Relaxed structures from a DFT study of Mg on Al's site next to Zn on Al's site in AlN (P63mc)

They can include metastable forms and reference structures, such as a clean host or a free molecule. Learned potentials proposed many of the starting structures, and made any amorphous part.

A periodic cell (Al148MgN150Zn, charge +1, net moment 3 μB), relaxed in HSE06:
300
Lattice="15.5237 0 0 -7.7618 13.4439 0 0 0 14.9044" pbc="T T T"
Al -0.001 1.793 0
Al 3.102 1.791 0.001
Al 6.208 1.787 0.002
Al 9.314 1.787 0.002
Al 12.42 1.79 0.002
Al -1.55 4.48 -0.001
Al 1.549 4.48 0.001
Al 4.651 4.478 0.001
Al 7.762 4.471 0.009
Al 10.869 4.472 0.003
Al -3.093 7.177 0
Al 0.001 7.172 0
Al 3.099 7.172 0.002
Al 6.2 7.176 0.009
Al 9.318 7.173 0
Al -4.646 9.866 0
Al -1.549 9.862 -0.001
Al 1.551 9.86 0.001
Al 4.652 9.862 0.002
Al 7.755 9.867 0.002
Al -3.103 12.549 0
Al 0 12.546 0.001
Al 3.103 12.547 0.002
Al -6.21 12.551 -0.001
Al 6.207 12.55 0.002
N -0.001 1.792 1.896
N 3.103 1.792 1.897
N 6.209 1.792 1.898
N 9.314 1.793 1.899
N 12.418 1.793 1.898
N -1.552 4.481 1.895
N 1.551 4.481 1.897
N 4.654 4.48 1.896
N 7.762 4.485 1.906
N 10.868 4.483 1.896
N -3.102 7.172 1.893
N 0.001 7.172 1.895
N 3.104 7.171 1.898
N 6.212 7.169 1.906
N 9.318 7.173 1.895
N -4.655 9.861 1.893
N -1.551 9.86 1.895
N 1.553 9.86 1.898
N 4.657 9.859 1.899
N 7.763 9.86 1.896
N -6.21 12.549 1.895
N -3.103 12.549 1.895
N 0.001 12.549 1.898
N 3.104 12.548 1.899
N 6.209 12.548 1.898
Al 1.55 0.897 2.483
Al 4.654 0.896 2.481
Al 7.761 0.895 2.483
Al 10.868 0.896 2.484
Al 13.971 0.897 2.483
Al -0.001 3.584 2.483
Al 3.099 3.582 2.483
Al 6.203 3.582 2.476
Al 9.319 3.583 2.478
Al 12.423 3.584 2.482
Al -1.549 6.273 2.48
Al 1.55 6.273 2.481
Al 4.65 6.27 2.476
Al 7.771 6.28 2.483
Al 10.874 6.275 2.482
Al -3.101 8.966 2.48
Al 0.001 8.964 2.482
Al 3.103 8.964 2.483
Al 6.209 8.969 2.478
Al 9.319 8.969 2.482
Al -4.656 11.656 2.48
Al -1.552 11.652 2.482
Al 1.552 11.652 2.484
Al 4.657 11.653 2.484
Al 7.763 11.656 2.482
N 1.55 0.896 4.38
N 4.655 0.899 4.378
N 7.761 0.899 4.381
N 10.865 0.898 4.382
N 13.97 0.896 4.38
N -0.002 3.584 4.38
N 3.101 3.583 4.38
N 6.202 3.586 4.376
N 9.315 3.587 4.38
N 12.42 3.585 4.379
N -1.547 6.273 4.375
N 1.553 6.272 4.378
N 4.654 6.268 4.375
N 7.777 6.283 4.396
N 10.877 6.274 4.376
N -3.101 8.965 4.376
N 0.002 8.964 4.379
N 3.107 8.962 4.381
N 6.211 8.963 4.379
N 9.319 8.973 4.376
N -4.656 11.658 4.375
N -1.551 11.654 4.379
N 1.553 11.652 4.381
N 4.657 11.65 4.382
N 7.761 11.653 4.379
Al 7.756 4.481 4.919
Al 6.206 7.166 4.919
Al -0.002 1.792 4.965
Al 3.101 1.79 4.964
Al 6.206 1.789 4.961
Al 9.313 1.791 4.963
Al 12.42 1.792 4.965
Al -1.551 4.482 4.965
Al 1.548 4.48 4.964
Al 4.647 4.476 4.963
Al 10.873 4.483 4.962
Al -3.091 7.174 4.962
Al 0.002 7.172 4.963
Al 3.099 7.17 4.961
Al 9.346 7.189 4.973
Al -4.647 9.869 4.962
Al -1.548 9.862 4.966
Al 1.552 9.86 4.966
Al 4.655 9.86 4.963
Al 7.766 9.865 4.962
Al -6.208 12.549 4.965
Al -3.103 12.55 4.963
Al 0 12.548 4.966
Al 3.104 12.548 4.963
Al 6.209 12.549 4.965
N 7.738 4.362 6.837
N 6.093 7.211 6.837
N -0.003 1.791 6.863
N 3.1 1.789 6.864
N 6.203 1.782 6.86
N 9.311 1.794 6.865
N 12.418 1.79 6.862
N -1.551 4.482 6.864
N 1.547 4.48 6.864
N 4.642 4.473 6.866
N 10.872 4.477 6.858
N -3.068 7.179 6.855
N 0.008 7.174 6.859
N 3.092 7.17 6.86
N 9.428 7.237 6.861
N -4.631 9.887 6.855
N -1.543 9.865 6.863
N 1.556 9.861 6.864
N 4.657 9.856 6.865
N 7.761 9.867 6.858
N -6.209 12.549 6.864
N 3.103 12.547 6.862
N 6.207 12.548 6.862
N -3.098 12.553 6.859
N 0.003 12.55 6.864
Al 13.971 0.896 7.45
Zn 7.841 6.319 7.415
Al -3.094 8.969 7.448
Al 0.003 8.964 7.449
Al -1.55 11.654 7.449
Al 1.547 0.896 7.451
Al 4.647 0.889 7.451
Al 7.757 0.893 7.453
Al 10.873 0.893 7.452
Al -0.004 3.581 7.451
Al 3.085 3.574 7.453
Al 6.155 3.552 7.472
Al 9.356 3.572 7.476
Al 12.429 3.58 7.452
Al 4.601 6.244 7.472
Al -1.535 6.274 7.453
Al 1.541 6.27 7.451
Al 10.928 6.269 7.452
Al 3.099 8.961 7.453
Al 6.219 9.007 7.476
Al 9.34 9.02 7.452
Al -4.649 11.668 7.453
Al 1.551 11.651 7.45
Al 4.657 11.659 7.452
Al 7.762 11.664 7.452
N 1.548 0.898 9.348
N 4.65 0.893 9.348
N 10.865 0.892 9.348
N 13.969 0.895 9.347
N -0.001 3.581 9.348
N 12.431 3.56 9.348
N 10.983 6.2 9.329
N -1.526 6.271 9.349
N 1.545 6.27 9.348
N -3.103 8.964 9.35
N 0.002 8.964 9.348
N 9.308 9.102 9.329
N -4.647 11.677 9.349
N -1.551 11.653 9.348
N 1.552 11.652 9.348
N 4.653 11.653 9.348
N 7.746 11.676 9.348
N 7.759 0.894 9.351
N 6.175 3.548 9.356
N 3.094 3.579 9.35
N 9.313 3.578 9.36
N 7.589 6.175 9.393
N 4.608 6.263 9.356
N 3.101 8.962 9.351
N 6.203 8.966 9.36
Mg 9.324 7.177 9.774
Al -0.004 1.791 9.935
Al 3.098 1.787 9.937
Al 6.197 1.764 9.944
Al 9.315 1.777 9.942
Al 12.422 1.781 9.938
Al -1.55 4.478 9.932
Al 1.544 4.479 9.937
Al 4.637 4.47 9.948
Al 10.892 4.46 9.939
Al -3.077 7.165 9.93
Al 0.005 7.173 9.938
Al 3.073 7.174 9.944
Al -4.648 9.886 9.93
Al -1.55 9.861 9.933
Al 1.548 9.862 9.936
Al 4.644 9.868 9.942
Al 7.756 9.892 9.939
Al 0 12.543 9.936
Al 3.1 12.546 9.937
Al -6.212 12.552 9.932
Al -3.1 12.551 9.938
Al 6.201 12.557 9.938
Al 7.728 4.397 9.95
Al 6.119 7.183 9.95
N -0.003 1.791 11.833
N 3.103 1.791 11.834
N 6.207 1.786 11.839
N 9.313 1.789 11.837
N 12.417 1.786 11.835
N -1.553 4.48 11.833
N 1.55 4.482 11.834
N 4.653 4.48 11.842
N 7.756 4.467 11.84
N 10.871 4.468 11.839
N -3.092 7.173 11.833
N 0.004 7.173 11.835
N 3.097 7.172 11.839
N 6.193 7.173 11.839
N -4.649 9.87 11.833
N -1.55 9.861 11.832
N 1.552 9.861 11.834
N 4.653 9.86 11.837
N 7.751 9.87 11.839
N -6.211 12.548 11.833
N 0.001 12.547 11.834
N 3.102 12.547 11.834
N -3.1 12.551 11.835
N 6.203 12.55 11.835
N 9.312 7.169 12.02
Al 1.549 0.897 12.419
Al 4.652 0.894 12.425
Al 7.761 0.89 12.425
Al 10.867 0.892 12.424
Al 13.97 0.896 12.423
Al -0.001 3.583 12.419
Al 3.096 3.58 12.423
Al 6.194 3.568 12.431
Al 9.32 3.575 12.428
Al 12.429 3.572 12.422
Al 7.697 6.237 12.438
Al 10.93 6.239 12.427
Al -1.539 6.272 12.419
Al 1.547 6.272 12.425
Al 4.635 6.269 12.43
Al -3.098 8.967 12.418
Al 0.001 8.965 12.421
Al 3.099 8.966 12.425
Al 6.203 8.974 12.428
Al 9.315 9.036 12.427
Al -4.653 11.664 12.419
Al -1.55 11.652 12.421
Al 1.551 11.651 12.422
Al 4.653 11.655 12.424
Al 7.755 11.667 12.422
N 1.551 0.897 14.316
N 4.655 0.897 14.32
N 7.761 0.896 14.32
N 10.866 0.896 14.32
N 13.971 0.896 14.319
N -0.001 3.584 14.316
N 3.102 3.584 14.319
N 6.209 3.585 14.324
N 9.313 3.584 14.322
N 12.42 3.583 14.318
N -1.551 6.273 14.316
N 1.552 6.273 14.32
N 4.656 6.274 14.324
N 7.76 6.273 14.324
N 10.869 6.273 14.32
N -3.103 8.964 14.315
N 0.001 8.963 14.317
N 3.104 8.963 14.32
N 6.208 8.962 14.322
N 9.314 8.966 14.319
N -4.657 11.654 14.316
N -1.552 11.653 14.317
N 1.552 11.652 14.319
N 4.656 11.652 14.32
N 7.76 11.654 14.318

A periodic cell (Al148MgN150Zn, net moment 2 μB), relaxed in HSE06:
300
Lattice="15.5237 0 0 -7.7618 13.4439 0 0 0 14.9044" pbc="T T T"
Al 0.001 1.794 -0.001
Al 3.104 1.793 0
Al 6.208 1.789 0.002
Al 9.314 1.789 0
Al 12.42 1.791 -0.001
Al 1.552 4.481 0
Al 4.654 4.48 0.003
Al 7.758 4.476 0.008
Al 10.87 4.477 -0.001
Al 3.1 7.172 0.002
Al 6.203 7.17 0.008
Al 1.55 9.859 0
Al 4.653 9.861 0
Al 7.759 9.865 -0.001
Al -0.001 12.546 0
Al 3.103 12.547 0
Al 6.208 12.55 -0.001
N 0.001 1.794 1.897
N 3.105 1.794 1.898
N 6.21 1.791 1.899
N 9.314 1.788 1.896
N 12.42 1.791 1.896
N -1.55 4.48 1.895
N 1.554 4.482 1.898
N 4.657 4.482 1.9
N 7.761 4.477 1.906
N 10.869 4.475 1.896
N -3.1 7.171 1.895
N 0.001 7.171 1.896
N 3.103 7.172 1.899
N 6.205 7.172 1.906
N 9.312 7.169 1.895
N -4.654 9.863 1.895
N -1.551 9.86 1.894
N 1.551 9.86 1.898
N 4.653 9.862 1.896
N 7.757 9.865 1.896
N -3.104 12.549 1.896
N 0 12.547 1.898
N 3.103 12.547 1.897
N 6.208 12.55 1.896
N -6.209 12.551 1.895
Al 1.553 0.898 2.483
Al 4.657 0.896 2.483
Al 7.762 0.894 2.484
Al 10.868 0.895 2.482
Al 13.972 0.897 2.481
Al 0.001 3.585 2.483
Al 3.104 3.585 2.486
Al 6.207 3.582 2.484
Al 9.318 3.579 2.477
Al 12.423 3.582 2.48
Al -1.549 6.272 2.478
Al 1.552 6.274 2.483
Al 4.653 6.274 2.484
Al 7.759 6.273 2.476
Al 10.87 6.271 2.462
Al -3.103 8.964 2.475
Al -0.001 8.963 2.482
Al 3.103 8.965 2.484
Al 6.205 8.969 2.477
Al 9.313 8.968 2.462
Al -4.657 11.656 2.478
Al -1.552 11.651 2.482
Al 1.552 11.651 2.483
Al 4.656 11.654 2.482
Al 7.761 11.657 2.48
N 1.554 0.899 4.381
N 4.657 0.897 4.38
N 7.763 0.895 4.382
N 10.869 0.895 4.378
N 13.974 0.898 4.378
N 0.003 3.586 4.381
N 3.107 3.587 4.384
N 6.208 3.583 4.381
N 9.322 3.577 4.371
N 12.426 3.582 4.375
N -1.548 6.271 4.375
N 1.552 6.274 4.38
N 4.654 6.274 4.381
N 7.759 6.273 4.393
N 10.872 6.268 4.365
N -3.104 8.964 4.371
N -0.001 8.963 4.379
N 3.104 8.965 4.382
N 6.206 8.974 4.371
N 9.312 8.971 4.365
N -4.658 11.657 4.375
N -1.553 11.651 4.379
N 1.552 11.652 4.381
N 4.657 11.655 4.378
N 7.762 11.66 4.375
Al 9.322 7.175 4.9
Al 0.001 1.794 4.966
Al 3.106 1.794 4.967
Al 6.21 1.789 4.967
Al 9.318 1.787 4.968
Al 12.422 1.79 4.964
Al -1.549 4.481 4.965
Al 1.554 4.483 4.967
Al 4.659 4.483 4.969
Al 7.77 4.465 4.955
Al 10.872 4.472 4.955
Al -3.099 7.171 4.95
Al 0 7.171 4.963
Al 3.101 7.173 4.967
Al 6.199 7.187 4.955
Al -4.653 9.864 4.95
Al -1.553 9.859 4.965
Al 1.55 9.86 4.967
Al 4.654 9.866 4.968
Al 7.756 9.869 4.955
Al -3.104 12.548 4.963
Al -0.001 12.546 4.967
Al 3.104 12.548 4.966
Al -6.209 12.551 4.965
Al 6.209 12.552 4.964
N 7.787 4.377 6.846
N 10.876 4.458 6.847
N -3.089 7.175 6.843
N 6.131 7.245 6.846
N 9.468 7.259 6.823
N -4.645 9.871 6.842
N 7.746 9.88 6.847
N 0.002 1.794 6.864
N 3.107 1.795 6.866
N 6.208 1.779 6.863
N 9.325 1.771 6.865
N 12.423 1.786 6.861
N -1.549 4.48 6.864
N 1.555 4.483 6.866
N 4.665 4.486 6.87
N 0.001 7.173 6.86
N 3.092 7.176 6.863
N -1.554 9.858 6.863
N 1.548 9.86 6.865
N 4.643 9.879 6.865
N -3.102 12.548 6.86
N -0.001 12.544 6.865
N 3.102 12.546 6.863
N -6.209 12.552 6.864
N 6.205 12.555 6.861
Zn 7.688 6.232 7.385
Al 1.553 0.9 7.453
Al 4.655 0.892 7.453
Al 7.765 0.89 7.452
Al 10.874 0.887 7.453
Al 13.974 0.898 7.453
Al 0.004 3.585 7.453
Al 3.107 3.587 7.453
Al 6.203 3.565 7.457
Al 9.34 3.555 7.46
Al 12.43 3.571 7.455
Al 10.942 6.22 7.478
Al -1.54 6.271 7.455
Al 1.547 6.274 7.453
Al 4.636 6.279 7.457
Al -3.106 8.962 7.452
Al -0.002 8.964 7.451
Al 3.101 8.969 7.452
Al 6.196 9.001 7.46
Al 9.305 9.055 7.478
Al -1.553 11.65 7.451
Al -4.654 11.664 7.455
Al 1.551 11.651 7.451
Al 4.653 11.663 7.453
Al 7.755 11.669 7.455
N 1.554 0.902 9.349
N 4.656 0.896 9.349
N 13.974 0.898 9.349
N 0.005 3.584 9.349
N 12.436 3.558 9.35
N 10.99 6.195 9.313
N -1.524 6.272 9.348
N 1.551 6.274 9.349
N -3.108 8.961 9.348
N -0.001 8.964 9.35
N 9.307 9.11 9.313
N -4.645 11.678 9.348
N -1.552 11.651 9.35
N 1.551 11.651 9.349
N 7.747 11.681 9.35
N 7.763 0.892 9.352
N 10.871 0.89 9.351
N 3.105 3.586 9.35
N 6.195 3.56 9.351
N 9.324 3.57 9.356
N 7.638 6.203 9.436
N 4.628 6.275 9.351
N 3.101 8.967 9.352
N 6.201 8.98 9.356
N 4.653 11.659 9.351
Al 0.001 1.793 9.936
Al 3.105 1.793 9.936
Al 6.205 1.775 9.941
Al 9.321 1.779 9.941
Al 12.424 1.783 9.941
Al -1.549 4.479 9.934
Al 1.552 4.482 9.936
Al 4.655 4.48 9.939
Al 10.891 4.467 9.942
Al -3.086 7.156 9.935
Al 0.006 7.172 9.94
Al 3.087 7.176 9.941
Mg 9.371 7.203 9.905
Al -4.66 9.883 9.935
Al -1.557 9.857 9.935
Al 1.548 9.861 9.937
Al 4.648 9.872 9.941
Al 7.762 9.888 9.942
Al 0 12.543 9.937
Al 3.101 12.546 9.939
Al -6.21 12.552 9.934
Al -3.1 12.552 9.94
Al 6.203 12.558 9.941
Al 7.754 4.405 9.956
Al 6.139 7.202 9.956
N 0 1.793 11.834
N 3.105 1.793 11.835
N 6.208 1.788 11.838
N 9.314 1.788 11.838
N 12.419 1.788 11.838
N -1.551 4.48 11.833
N 1.553 4.482 11.835
N 4.656 4.481 11.837
N 7.758 4.471 11.846
N 10.87 4.472 11.842
N -3.104 7.168 11.837
N 0.001 7.171 11.837
N 3.1 7.172 11.838
N 6.198 7.173 11.846
N -4.659 9.861 11.837
N -1.555 9.858 11.833
N 1.55 9.859 11.835
N 4.652 9.861 11.838
N 7.755 9.867 11.842
N -6.21 12.55 11.833
N -3.104 12.549 11.837
N -0.001 12.546 11.835
N 3.102 12.546 11.836
N 6.205 12.551 11.838
N 9.299 7.162 11.948
Al 1.552 0.897 12.419
Al 4.655 0.894 12.424
Al 7.761 0.893 12.423
Al 10.867 0.894 12.423
Al 13.972 0.897 12.423
Al 0 3.585 12.419
Al 3.103 3.584 12.421
Al 6.202 3.579 12.429
Al 9.32 3.581 12.427
Al 12.422 3.582 12.422
Al -1.554 6.273 12.42
Al 1.549 6.274 12.424
Al 4.647 6.272 12.429
Al 7.758 6.272 12.439
Al 10.861 6.27 12.427
Al -3.11 8.96 12.417
Al -0.003 8.963 12.42
Al 3.101 8.964 12.423
Al 6.209 8.971 12.427
Al 9.308 8.96 12.428
Al -1.554 11.649 12.42
Al -4.659 11.651 12.42
Al 1.55 11.651 12.422
Al 4.655 11.654 12.423
Al 7.76 11.656 12.422
N 1.553 0.898 14.317
N 4.656 0.897 14.32
N 7.76 0.894 14.32
N 10.867 0.895 14.32
N 13.973 0.897 14.32
N 0.002 3.585 14.317
N 3.104 3.585 14.319
N 6.206 3.581 14.324
N 9.312 3.583 14.324
N 12.422 3.581 14.319
N -1.549 6.273 14.318
N 1.552 6.273 14.32
N 4.651 6.273 14.324
N 7.744 6.264 14.34
N 10.875 6.266 14.334
N -3.105 8.963 14.318
N -0.001 8.963 14.318
N 3.102 8.963 14.32
N 6.206 8.963 14.324
N 9.312 8.974 14.334
N -4.657 11.655 14.318
N -1.553 11.651 14.318
N 1.551 11.651 14.319
N 4.656 11.653 14.32
N 7.76 11.657 14.319
Al -1.551 4.481 14.902
Al -3.102 7.17 14.901
Al 0 7.171 14.903
Al 9.311 7.169 14.882
Al -4.656 9.862 14.901
Al -1.554 9.859 14.901
Al -3.105 12.548 14.903
Al -6.21 12.55 14.902

A periodic cell (Al148MgN150Zn, charge -1, net moment 1 μB), relaxed in HSE06:
300
Lattice="15.5237 0 0 -7.7618 13.4439 0 0 0 14.9044" pbc="T T T"
Al 0 1.793 0
Al 3.103 1.792 0.001
Al 6.208 1.79 0.003
Al 9.313 1.792 0
Al 12.419 1.792 -0.001
Al 1.551 4.481 0.001
Al 4.654 4.48 0.003
Al 7.758 4.48 0.005
Al 3.101 7.171 0.003
Al 6.206 7.168 0.005
Al 1.551 9.859 0.002
Al 4.656 9.859 0
Al -0.001 12.547 0.002
Al 3.104 12.547 0.002
Al 6.209 12.548 -0.001
N 0 1.793 1.897
N 3.104 1.793 1.898
N 6.21 1.792 1.899
N 9.314 1.79 1.896
N 12.419 1.791 1.896
N -1.551 4.48 1.894
N 1.553 4.481 1.898
N 4.656 4.481 1.899
N 7.761 4.481 1.902
N 10.868 4.478 1.894
N -3.101 7.172 1.891
N 0.002 7.171 1.895
N 3.104 7.171 1.899
N 6.208 7.17 1.902
N 9.313 7.17 1.884
N -4.654 9.862 1.891
N -1.55 9.861 1.894
N 1.553 9.86 1.899
N 4.654 9.86 1.896
N 7.759 9.863 1.894
N -3.103 12.549 1.895
N 0 12.548 1.899
N 3.104 12.548 1.898
N 6.208 12.549 1.896
N -6.21 12.55 1.894
Al 1.552 0.896 2.485
Al 4.657 0.897 2.485
Al 7.762 0.897 2.487
Al 10.866 0.897 2.484
Al 13.971 0.897 2.484
Al 0 3.586 2.485
Al 3.105 3.586 2.487
Al 6.21 3.586 2.487
Al 9.315 3.585 2.482
Al 12.42 3.585 2.482
Al -1.552 6.274 2.479
Al 1.552 6.274 2.485
Al 4.658 6.274 2.487
Al 7.766 6.277 2.492
Al 10.866 6.275 2.472
Al -3.104 8.963 2.478
Al -0.001 8.963 2.483
Al 3.105 8.963 2.487
Al 6.209 8.964 2.482
Al 9.315 8.962 2.472
Al -4.657 11.652 2.479
Al -1.553 11.651 2.483
Al 1.552 11.652 2.486
Al 4.657 11.652 2.484
Al 7.762 11.652 2.482
N 1.553 0.898 4.381
N 4.657 0.898 4.38
N 7.763 0.897 4.383
N 10.868 0.896 4.38
N 13.973 0.897 4.38
N 0.002 3.585 4.381
N 3.105 3.586 4.384
N 6.206 3.584 4.379
N 9.318 3.581 4.373
N 12.424 3.583 4.376
N -1.545 6.272 4.373
N 1.553 6.273 4.38
N 4.654 6.272 4.379
N 7.769 6.278 4.395
N 10.877 6.272 4.364
N -3.1 8.966 4.371
N 0.002 8.964 4.38
N 3.106 8.964 4.383
N 6.208 8.969 4.373
N 9.317 8.973 4.364
N -4.656 11.659 4.373
N -1.551 11.653 4.38
N 1.553 11.652 4.383
N 4.657 11.654 4.38
N 7.762 11.658 4.376
Al 0 1.793 4.968
Al 3.106 1.793 4.97
Al 6.209 1.794 4.972
Al 9.317 1.795 4.973
Al 12.42 1.794 4.968
Al -1.552 4.483 4.968
Al 1.553 4.482 4.97
Al 4.66 4.483 4.973
Al 7.766 4.476 4.979
Al 10.868 4.482 4.961
Al -3.099 7.171 4.96
Al 0.001 7.17 4.967
Al 3.106 7.17 4.972
Al 6.206 7.177 4.979
Al 9.336 7.183 4.982
Al -4.653 9.864 4.96
Al -1.553 9.859 4.968
Al 1.553 9.859 4.97
Al 4.66 9.861 4.973
Al 7.763 9.86 4.961
Al -6.208 12.548 4.968
Al -3.105 12.549 4.967
Al 0 12.549 4.97
Al 3.106 12.549 4.969
Al 6.211 12.549 4.968
N 10.873 4.468 6.849
N -3.066 7.177 6.846
N 9.437 7.242 6.85
N -4.632 9.89 6.846
N 7.753 9.872 6.849
N 0 1.793 6.866
N 3.103 1.793 6.867
N 6.201 1.776 6.866
N 9.325 1.775 6.868
N 12.422 1.789 6.863
N 7.764 4.371 6.855
N -1.549 4.48 6.865
N 1.551 4.481 6.867
N 4.654 4.48 6.871
N 0.006 7.172 6.862
N 3.086 7.172 6.866
N 6.115 7.228 6.855
N -1.546 9.863 6.864
N 1.552 9.861 6.867
N 4.647 9.877 6.868
N 0.001 12.547 6.867
N 3.104 12.548 6.866
N -6.209 12.552 6.865
N -3.1 12.553 6.862
N 6.208 12.553 6.863
Zn 7.791 6.291 7.367
Al 10.907 6.27 7.449
Al -3.105 8.963 7.445
Al 9.331 9 7.449
Al 1.551 0.897 7.454
Al 4.655 0.893 7.454
Al 7.763 0.897 7.451
Al 10.872 0.893 7.453
Al 13.972 0.897 7.453
Al 0 3.585 7.454
Al 3.104 3.585 7.455
Al 6.207 3.572 7.455
Al 9.324 3.576 7.454
Al 12.419 3.584 7.453
Al -1.542 6.276 7.454
Al 1.548 6.274 7.454
Al 4.645 6.279 7.455
Al 0 8.963 7.451
Al 3.106 8.964 7.451
Al 6.206 8.976 7.454
Al -4.651 11.66 7.454
Al -1.553 11.652 7.451
Al 1.553 11.652 7.452
Al 4.656 11.659 7.453
Al 7.761 11.653 7.453
N 12.435 3.558 9.35
N 10.994 6.198 9.303
N -3.103 8.964 9.346
N 9.312 9.112 9.303
N 7.746 11.68 9.35
N 1.551 0.9 9.351
N 4.652 0.893 9.352
N 7.762 0.892 9.353
N 10.87 0.889 9.353
N 13.972 0.897 9.351
N 0.002 3.582 9.351
N 3.099 3.582 9.353
N 6.185 3.551 9.355
N 9.32 3.57 9.357
N -1.521 6.272 9.351
N 1.547 6.272 9.352
N 4.616 6.27 9.355
N 0.001 8.964 9.351
N 3.1 8.966 9.353
N 6.199 8.976 9.357
N -4.644 11.68 9.351
N -1.551 11.652 9.351
N 1.552 11.652 9.351
N 4.652 11.658 9.353
N 7.617 6.191 9.466
Al -0.001 1.792 9.936
Al 3.103 1.791 9.937
Al 6.201 1.774 9.94
Al 9.319 1.784 9.938
Al 12.423 1.785 9.939
Al -1.553 4.48 9.931
Al 1.55 4.481 9.937
Al 4.652 4.479 9.938
Al 10.887 4.477 9.928
Al -3.091 7.156 9.924
Al 0.004 7.172 9.939
Al 3.084 7.173 9.94
Mg 9.356 7.195 9.869
Al -4.663 9.879 9.924
Al -1.557 9.857 9.932
Al 1.549 9.861 9.936
Al 4.652 9.868 9.938
Al 7.767 9.879 9.929
Al -6.211 12.548 9.931
Al 0 12.545 9.936
Al 3.102 12.547 9.939
Al -3.101 12.551 9.939
Al 6.204 12.555 9.939
Al 7.743 4.405 9.951
Al 6.133 7.193 9.951
N -0.001 1.792 11.836
N 3.104 1.792 11.836
N 6.206 1.785 11.839
N 9.313 1.786 11.838
N 12.419 1.788 11.838
N -1.552 4.48 11.833
N 1.551 4.481 11.836
N 4.653 4.48 11.839
N 7.756 4.464 11.848
N 10.868 4.472 11.836
N -3.103 7.169 11.833
N 0 7.172 11.838
N 3.097 7.172 11.839
N 6.191 7.174 11.848
N -4.658 9.862 11.833
N -1.553 9.859 11.833
N 1.55 9.86 11.836
N 4.651 9.862 11.838
N 7.755 9.866 11.836
N -6.211 12.549 11.833
N -3.104 12.548 11.838
N -0.001 12.546 11.836
N 3.102 12.546 11.838
N 6.205 12.55 11.838
N 9.298 7.161 11.931
Al 1.551 0.895 12.419
Al 4.654 0.893 12.424
Al 7.761 0.894 12.422
Al 10.866 0.895 12.422
Al 13.971 0.896 12.423
Al -0.002 3.585 12.419
Al 3.101 3.584 12.421
Al 6.202 3.578 12.428
Al 9.319 3.583 12.422
Al 12.418 3.584 12.418
Al -1.557 6.274 12.416
Al 1.548 6.273 12.424
Al 4.647 6.272 12.428
Al 7.758 6.272 12.425
Al 10.856 6.273 12.415
Al -3.111 8.959 12.411
Al -0.003 8.963 12.42
Al 3.102 8.964 12.422
Al 6.21 8.968 12.422
Al 9.308 8.954 12.415
Al -4.659 11.648 12.416
Al -1.554 11.649 12.42
Al 1.55 11.651 12.422
Al 4.655 11.653 12.422
Al 7.76 11.652 12.418
N 1.551 0.897 14.318
N 4.655 0.896 14.321
N 7.76 0.894 14.32
N 10.866 0.895 14.32
N 13.971 0.897 14.32
N 0 3.584 14.318
N 3.102 3.584 14.319
N 6.204 3.58 14.324
N 9.312 3.583 14.321
N 12.421 3.581 14.317
N -1.55 6.273 14.316
N 1.551 6.273 14.321
N 4.65 6.272 14.324
N 7.744 6.264 14.33
N 10.875 6.267 14.324
N -3.105 8.963 14.314
N 0 8.963 14.318
N 3.102 8.963 14.32
N 6.206 8.963 14.321
N 9.312 8.974 14.324
N -4.657 11.655 14.316
N -1.552 11.652 14.318
N 1.551 11.651 14.32
N 4.655 11.652 14.32
N 7.759 11.656 14.317
Al -1.553 4.481 14.901
Al 10.868 4.48 14.902
Al -3.105 7.169 14.899
Al -0.002 7.17 14.903
Al 9.31 7.168 14.877
Al -4.659 9.86 14.899
Al -1.555 9.858 14.901
Al 7.761 9.861 14.902
Al -6.21 12.548 14.901
Al -3.106 12.547 14.903
